Relaxed structures from a DFT study of an ordered monolayer of the amine C8H19N (R-NH2 → RNH2*, R = octyl) on bare β-Ga2O3(010)

They can include metastable forms, forms that only their symmetry keeps from distorting, and reference structures, such as a clean host or a free molecule. Many lattices were held, and may come from another functional. Learned potentials proposed many of the starting structures, and made any amorphous part.

A slab (8 C, 24 Ga, 19 H, 1 N and 36 O atoms), relaxed in rev-vdW-DF2 with the first 20 atoms held:
88
Lattice="2.8843 11.8541 0 -5.7975 0 0 0 0 42" pbc="T T F"
O -4.342 0.069 1.014
O -4.298 3.641 1.036
O -1.664 3.983 1
O -1.263 7.878 1
O 1.372 8.219 1.035
O 1.416 11.791 1.014
Ga -4.383 1.8 1.404
Ga -0.049 4.481 1.366
Ga -2.877 7.38 1.366
Ga 1.456 10.06 1.404
Ga -1.458 0.983 2.488
Ga -2.792 4.064 2.471
Ga -0.135 7.796 2.471
Ga -1.469 10.877 2.488
O 0.099 5.854 2.574
O -3.025 6.006 2.574
O 0.068 2.008 2.723
O -2.979 2.07 2.684
O 0.053 9.79 2.684
O -2.995 9.852 2.723
O -1.516 0.021 4.117
O -1.614 4.056 4.104
O -1.293 7.788 4.091
O -1.431 11.845 4.138
Ga -4.478 1.9 4.25
O -4.218 3.879 4.153
Ga 0.012 4.919 4.222
Ga -2.911 6.918 4.234
O 1.327 7.973 4.161
Ga 1.554 9.959 4.287
Ga -2.779 4.025 5.632
Ga -0.105 7.843 5.61
Ga -1.48 0.983 5.67
O 0.105 1.945 5.745
O -3.044 2.062 5.747
O 0.125 9.827 5.712
Ga -1.436 10.845 5.709
O -2.937 5.925 5.788
O 0.043 5.901 5.768
O -3.088 10.048 5.809
O -1.371 7.931 7.103
O -4.239 3.885 7.227
O 1.355 8.012 7.166
Ga -4.5 1.896 7.28
O -1.51 3.837 7.254
O -1.321 11.852 7.293
O -1.514 0.2 7.374
Ga -0.003 4.976 7.405
Ga -2.912 6.955 7.393
Ga 1.616 10.032 7.465
Ga -1.363 1.724 8.466
Ga -0.068 7.802 8.469
Ga -2.891 4.197 8.593
O 0.103 9.637 8.84
O -2.971 9.85 8.842
Ga -1.416 10.724 8.798
O 0.329 2.004 8.888
O -2.912 5.952 8.93
O 0.002 6.039 8.89
O -2.858 2.431 9.191
H -4.271 1.005 10.136
N -4.191 0.019 10.463
H 2.441 11.706 10.783
H -0.408 11.754 10.946
H -0.127 3.332 11.031
H -1.877 9.481 11.091
H 1.406 9.754 11.119
H 1.224 5.485 11.197
H -1.276 5.574 11.195
H -3.233 7.558 11.223
H 0.043 7.687 11.282
C -2.444 11.542 11.378
C -2.403 10.086 11.849
H -1.679 3.19 11.897
C -0.669 3.634 11.943
C 1.996 9.48 12.014
C -0.727 5.158 12.06
C 0.664 5.792 12.1
C 0.635 7.319 12.148
C -3.772 7.953 12.106
H -5.335 0.402 12.219
H -0.145 3.19 12.808
H -1.818 9.995 12.782
H 1.488 9.909 12.9
H -1.295 5.445 12.964
H 1.226 5.408 12.975
H -3.193 7.633 12.993
H 0.086 7.661 13.048

A slab (8 C, 24 Ga, 19 H, 1 N and 36 O atoms), relaxed in rev-vdW-DF2 with the first 20 atoms held:
88
Lattice="2.8843 11.8541 0 -5.7975 0 0 0 0 42" pbc="T T F"
O -4.342 0.069 1.014
O -4.298 3.641 1.036
O -1.664 3.983 1
O -1.263 7.878 1
O 1.372 8.219 1.035
O 1.416 11.791 1.014
Ga -4.383 1.8 1.404
Ga -0.049 4.481 1.366
Ga -2.877 7.38 1.366
Ga 1.456 10.06 1.404
Ga -1.458 0.983 2.488
Ga -2.792 4.064 2.471
Ga -0.135 7.796 2.471
Ga -1.469 10.877 2.488
O 0.099 5.854 2.574
O -3.025 6.006 2.574
O 0.068 2.008 2.723
O -2.979 2.07 2.684
O 0.053 9.79 2.684
O -2.995 9.852 2.723
O -1.478 0.011 4.141
O -1.637 4.104 4.089
O -1.35 7.793 4.066
O -1.407 11.831 4.147
O -4.27 3.883 4.167
Ga -0.013 4.956 4.229
Ga -2.963 6.916 4.226
O 1.288 7.978 4.153
Ga -4.498 1.884 4.309
Ga 1.576 9.96 4.264
Ga -2.833 3.995 5.586
Ga -0.208 7.884 5.572
Ga -1.524 1 5.713
O -3.047 2.05 5.664
O 0.17 9.778 5.709
O -2.924 9.908 5.72
Ga -1.337 10.886 5.734
O 0.114 1.826 5.842
O -3.004 5.948 5.788
O 0.031 5.987 5.763
O -1.596 3.939 7.098
O -4.392 3.829 7.182
O -1.372 7.952 7.192
Ga -0.073 4.949 7.343
Ga 1.935 10.008 7.33
O 1.243 11.788 7.283
Ga -2.906 6.886 7.419
O 1.433 8.113 7.401
O -1.424 11.754 7.397
Ga -4.736 1.857 7.552
Ga -2.928 4.086 8.434
Ga -0.065 7.642 8.51
O -3.143 2.28 8.758
Ga -1.773 1.007 8.86
O -2.938 5.827 8.908
O -0.011 5.903 8.894
O -0.105 1.69 9.024
O -3.094 10.091 9.062
Ga -1.426 10.843 9.051
O -0.137 9.289 9.421
H 0.798 9.552 9.634
N -2.998 0.01 10.17
H -4.304 1.581 10.667
H 0.414 11.151 10.688
H -1.863 6.651 10.936
C -3.633 0.897 11.2
H -1.127 4.164 11.175
H 0.542 5.953 11.405
H -2.849 1.496 11.695
H -2.303 11.349 11.707
H -0.639 1.652 11.786
H -0.971 7.907 11.846
H -4.661 3.42 11.897
C -1.361 6.876 11.892
C -4.4 0.079 12.229
C -0.758 4.423 12.187
C -0.248 5.866 12.173
C 0.3 3.407 12.62
H -2.13 6.848 12.683
H -0.843 11.193 12.704
C -0.258 1.989 12.77
H -1.629 4.35 12.868
H 0.225 6.09 13.147
C -5.058 0.944 13.311
H -1.133 2.04 13.444
H 0.729 3.723 13.591
H -4.271 1.456 13.896
H -5.569 0.269 14.018
